r2SCAN predicts that the (011) surface of YHf2N2 in Immm has a work function φ of 3.70 eV. r2SCAN gives the (113) surface of NaIrIn5 in P4/mmm a work function φ of 3.88 eV. r2SCAN predicts that the (110) surface of Mn5Co6Al in Cmmm has a work function φ of 4.17 eV. r2SCAN predicts that the (110) surface of BaRhP in P213 has a work function φ of 1.77 eV. r2SCAN+rVV10 gives the (112) surface of GdPt2Si2 in P4/nmm a work function φ of 4.27 eV. PBEsol gives the (103) surface of YCu2Si2 in I4/mmm a work function φ of 4.21 eV. r2SCAN gives the (10-10) surface of Zr6CuPb2 in P-62m a work function φ of 3.89 eV. r2SCAN gives the (10-10) surface of HoScOs in P-62m a work function φ of 2.96 eV. PBEsol gives the (01-18) surface of InTiN2 in R-3m a work function φ of 5.39 eV. r2SCAN predicts that the (10-12) surface of DyHfB4 in P6/mmm has a work function φ of 3.59 eV. r2SCAN predicts that the (112) surface of Sr2Pt4As3 in I-4m2 has a work function φ of 4.03 eV. r2SCAN gives the (10-10) surface of SrTa2N3 in P63/mcm a work function φ of 2.49 eV.